MACE-MPA-0 (machine-learned potential) gives TaTiV2N4 (Pmm2) a lowest ω_opt(Γ) (< 0 if imaginary) of 130.7 1/cm.
PET-OMat-S (machine-learned potential) predicts that ordered In0.25Ga0.75P (R3m) has a lowest ω_opt(Γ) (< 0 if imaginary) of 51.09 1/cm.
MACE-MPA-0 (machine-learned potential) gives LaPtAsO (P4/nmm) a lowest ω_opt(Γ) (< 0 if imaginary) of 57.72 1/cm.
optB88-vdW gives ordered Ta0.5Nb0.5W (Fm-3m) a lowest ω_opt(Γ) (< 0 if imaginary) of 158.0 1/cm.
r2SCAN+rVV10 gives PtTe5 (Cmmm) (external pressure of 4.5 GPa) a lowest ω_opt(Γ) (< 0 if imaginary) of 35.68 1/cm.
GFN1-xTB (tight binding) gives Pb3ZnSeTe3 (Amm2) (remark: doubtful: it relaxed to a cell whose proportions differ from the given one's by over 8%) a lowest ω_opt(Γ) (< 0 if imaginary) of 39.37 1/cm.
DFT-r2SCAN gives Ti7MnGe4 (C2/m) (-0.8% biaxial strain parallel to (001)) a lowest ω_opt(Γ) (< 0 if imaginary) of 27.85 1/cm.
DFT-PBEsol gives Be2Mg2Se3S (Cm) a lowest ω_opt(Γ) (< 0 if imaginary) of 56.38 1/cm, an average ε_∞ of 5.367 and a directionally averaged long-wavelength refractive index of 2.317.
DFT (LDA) gives Al2RuCu (Fm-3m) a lowest ω_opt(Γ) (< 0 if imaginary) of 158.0 1/cm.
DFT-PBEsol gives RbBiCl3F (Cm) a lowest ω_opt(Γ) (< 0 if imaginary) of 33.83 1/cm, an average ε_∞ of 3.307 and a directionally averaged long-wavelength refractive index of 1.819.
DFT-r2SCAN predicts that CdV2Te4 (C2/m) (lattice fixed to that of MgV2Te4) has a lowest ω_opt(Γ) (< 0 if imaginary) of 54.42 1/cm.
DFT-PBEsol gives LaGaSi (I41md) a lowest ω_opt(Γ) (< 0 if imaginary) of 63.64 1/cm.
DFT-r2SCAN predicts that LaTiNi2Zn (I-4m2) has a lowest ω_opt(Γ) (< 0 if imaginary) of 90.58 1/cm.
DFT-HSE06 predicts that BaAg2PtSi (I4mm) has a lowest ω_opt(Γ) (< 0 if imaginary) of 55.49 1/cm.
PET-OMat-S (machine-learned potential) predicts that Li2CdSiSe4 (I-4) (-2.4% [100] uniaxial strain, lateral dimensions fixed) has a lowest ω_opt(Γ) (< 0 if imaginary) of 56.51 1/cm.
DFT-HSE06 predicts that BaYAgSe3 (Cmcm) has a lowest ω_opt(Γ) (< 0 if imaginary) of 44.59 1/cm.
DFT-r2SCAN gives MgAg2SiSe4 (I-4) a lowest ω_opt(Γ) (< 0 if imaginary) of 21.63 1/cm and a κ_L (⊥ c, 300 K) of 0.582 W/(m·K).
PET-OMAD-S (machine-learned potential) gives Cu2GaAlSe4 (I-4) a lowest ω_opt(Γ) (< 0 if imaginary) of 58.98 1/cm.
DFT-PBEsol predicts that In2Al2NSb3 (R3m) has a lowest ω_opt(Γ) (< 0 if imaginary) of -180.2 1/cm.
HSE06+D3 gives InBrI2 (Cm) a lowest ω_opt(Γ) (< 0 if imaginary) of 24.81 1/cm.
rVV10 predicts that TiSeHI (R3m) has a lowest ω_opt(Γ) (< 0 if imaginary) of 98.39 1/cm.
DFT-PBEsol predicts that CdIr2Sn2 (P-3m1) (+1% biaxial strain parallel to (0001)) has a lowest ω_opt(Γ) (< 0 if imaginary) of 74.43 1/cm.
PET-OMat-S (machine-learned potential) gives Pd2Ni2GeSi (P4mm) a lowest ω_opt(Γ) (< 0 if imaginary) of 108.0 1/cm.
DFT-r2SCAN gives K2CaCl4 (C2/m) (+2% biaxial strain parallel to (010)) a lowest ω_opt(Γ) (< 0 if imaginary) of 72.72 1/cm, an average ε_∞ of 2.429 and a directionally averaged long-wavelength refractive index of 1.558.
DFT-PBEsol gives Ta4InGeN2 (P-6m2) a lowest ω_opt(Γ) (< 0 if imaginary) of 64.77 1/cm, a phonon-limited in-plane resistivity ρ_ab at 300 K of 24.94 μΩ-cm, a ρ_c (phonon-limited, 300 K) of 103.0 μΩ-cm, an electron-phonon mass enhancement parameter λ of 0.690 and a conduction-electron mean free path at 300 K of 4.285 nm.
DFT-HSE06 gives CoAl4 (R-3m) (remark: doubtful: the run may have ended in a false, metastable or unconverged electronic or spin state) a lowest ω_opt(Γ) (< 0 if imaginary) of 96.12 1/cm.
DFT-HSE06 predicts that Hf2AlC (R-3m) has a lowest ω_opt(Γ) (< 0 if imaginary) of 133.0 1/cm.
DFT-HSE06 predicts that Fe3GaAl2 (P4/mmm) (remark: doubtful: it relaxed to a cell whose proportions differ from the given one's by over 8%) has a lowest ω_opt(Γ) (< 0 if imaginary) of 111.7 1/cm.
PET-OMat-S (machine-learned potential) predicts that ordered SnS1.75Te0.25 (R3m) has a lowest ω_opt(Γ) (< 0 if imaginary) of 58.17 1/cm.
DFT-PBEsol gives HfPtZn (Cmcm) a lowest ω_opt(Γ) (< 0 if imaginary) of 69.46 1/cm, an electron-phonon mass enhancement parameter λ of 0.582 and a conduction-electron mean free path at 300 K of 5.617 nm.
DFT-PBEsol gives chlorargyrite (silver chloride) (ε_[111] = -0.8%, uniaxial) a lowest ω_opt(Γ) (< 0 if imaginary) of 113.8 1/cm, an average ε_∞ of 5.526, a directionally averaged long-wavelength refractive index of 2.351 and a signed birefringence (n_ε − n_ω) of -0.010. As measured, unstrained AgCl (Fm-3m) has an electronic permittivity of 4 (square of refractive index) and a refractive index of 2.0638 (at 600 nm, 297.05 K).
DFT-r2SCAN gives NaY2AgSe4 (P2/m) (ε_[010] = -1%, uniaxial) a lowest ω_opt(Γ) (< 0 if imaginary) of 24.01 1/cm.